With r²SCAN, we obtain for Mg3RhAg [No. 63] a real part ε1 of the complex permittivity for 633 nm light of -7.0 and an imaginary dielectric function ε2(633 nm) of 10.
Calculations on Ba2MgAu7 [No. 115] with r²SCAN yield a real part ε1 of the complex permittivity for 633 nm light of -6.5 and an imaginary dielectric function ε2(633 nm) of 10.
With r²SCAN, we obtain for Nb6RuAu [No. 200] a real part ε1 of the complex permittivity for 633 nm light of -11 and an imaginary dielectric function ε2(633 nm) of 37.
With r²SCAN, we obtain for CeRh2 [Fd-3m] a real part ε1 of the complex permittivity for 633 nm light of -6.4 and an imaginary dielectric function ε2(633 nm) of 29.
Calculations on Ti4GaC2P [P-6m2] with r²SCAN yield a real part ε1 of the complex permittivity for 633 nm light of 6.2 and an imaginary dielectric function ε2(633 nm) of 18.
Calculations on Mg3Pd3Ga8 [Immm] with r²SCAN yield a real part ε1 of the complex permittivity for 633 nm light of -6.1 and an imaginary dielectric function ε2(633 nm) of 28.
Calculations on Hf3Ti4TaN8 [No. 166] with r²SCAN yield a real part ε1 of the complex permittivity for 633 nm light of -13 and an imaginary dielectric function ε2(633 nm) of 3.6.
With r²SCAN, we obtain for Ta14WRu [No. 65] a real part ε1 of the complex permittivity for 633 nm light of -2.8 and an imaginary dielectric function ε2(633 nm) of 17.
Calculations on TiMo2Se2S4 [No. 156] with r²SCAN+rVV10 yield a real part ε1 of the complex permittivity for 633 nm light of 13 and an imaginary dielectric function ε2(633 nm) of 4.3.
With r²SCAN, we obtain for Ag8OF6 [No. 148] a real part ε1 of the complex permittivity for 633 nm light of 5.4 and an imaginary dielectric function ε2(633 nm) of 3.1.
With r²SCAN, we obtain for Sc2CoPt [No. 225] a real part ε1 of the complex permittivity for 633 nm light of -1.2 and an imaginary dielectric function ε2(633 nm) of 16.
With r²SCAN, we obtain for Hf2TaNbGe2 [No. 71] a real part ε1 of the complex permittivity for 633 nm light of 3.2 and an imaginary dielectric function ε2(633 nm) of 21.